Formula & Space group & System & Method & Remark & Result \\
\hline
Sr2MgAs2 & Cmc21 & - & r²SCAN & - & static dielectric constant 14 \\
Cd1 Cu1 O2 & I-42d, No. 122 & - & r²SCAN & without LO-TO splitting & maximum zone-center phonon frequency (no LO-TO splitting) 457 1/cm \\
Bi1 Sb1 Se3 & Pmn2$_1$, No. 31 & - & rVV10 & without LO-TO splitting & maximum zone-center phonon frequency (no LO-TO splitting) 191 1/cm \\
Au1 Lu1 Ni4 & F-43m, No. 216 & - & r²SCAN+rVV10 & - & average DOS within approximately ±0.2 eV of the Fermi level 0.945 states/eV per atom \\
Mg1 Sr5 & P4/mmm, No. 123 & on the lattice of Ca5Mg & GGA-PBEsol & doubtful & phonon contribution to the basal-plane electrical resistivity at room temperature 62.43 μΩ-cm; phonon-limited resistivity along the c axis at room temperature 157.6 μΩ-cm; electron-phonon coupling strength λ 0.551; electronic mean free path at room temperature 5.145 nm \\
Cd4 Se1 Te4 Zn1 & I-4m2, No. 119 & - & PBEsol+D3(BJ) & - & average volume per atom 31 Å3/atom \\
O3 Sr1 & Aea2, No. 41 & +4.5% shear strain between [100] and [010] & HSE & - & calculated E$_g$ 4.4 eV \\
stannite Cu$_2$CdSiTe$_4$ & I-42m, No. 121 & - & HSE & - & calculated E$_g$ 1.3 eV \\
Al2 Ga1 Ir1 & Cmcm, No. 63 & on the lattice of CoGaAl2 & GGA-PBEsol & - & average DOS within approximately ±0.2 eV of the Fermi level 0.319 states/eV per atom \\
Ga3 In1 P1 Sb3 & Amm2, No. 38 & - & GGA-PBEsol & - & average volume per atom 28 Å3/atom \\
Sr2Mg2SeS3 & Pmm2 & - & optB88-vdW & - & calculated E$_g$ 2.2 eV \\
Ba2 Mn1 O6 Te1 & Fm-3m, No. 225 & +1.5% biaxial strain in the (001) plane & TM & not the ground state & net magnetic moment μ 0.5 μB/atom \\
In4Se3S & R3m & +1% biaxial strain in the (0001) plane & DD-r²SCANH & - & calculated minimum direct energy gap 1.365 eV \\
K2NaBi & P63/mmc & -3% biaxial strain in the (0001) plane, other dimensions held & r²SCANh & - & calculated minimum direct energy gap 0.746 eV \\
Ca2 Ga1 In3 Te8 & Pm, No. 6 & +2.4% biaxial strain in the (010) plane & PET-OMat-S (machine-learned potential) & without LO-TO splitting & maximum zone-center phonon frequency (no LO-TO splitting) 198 1/cm \\
Pb3 S1 Te3 Zn1 & R3m, No. 160 & - & r²SCAN & without LO-TO splitting & maximum zone-center phonon frequency (no LO-TO splitting) 308 1/cm \\